Simulation summary

PBE gives a (001)-oriented surface of B1 scandium(III) nitride (6.8 Å film) a mean distance to the nearest neighbour of 2.204 Å, a distance between the film's outermost nuclei of 4.425 Å and a shortest distance between two atoms of 2.194 Å.